Simulation summary

| Formula | Space group | Case | Functional | Result |
|---|---|---|---|---|
| Ga2LiSc2 | #127 | biaxial ε∥ = -1.2%, (100) plane | PET-OMat-S (machine-learned potential) | energy relative to the unstrained structure 1.834 meV per atom; average in-plane normal stress (+ tensile, − compressive) -1.199 GPa |
| Co4O7S | #119 | - | PBE+U | E_form -1.07 eV atom⁻¹ |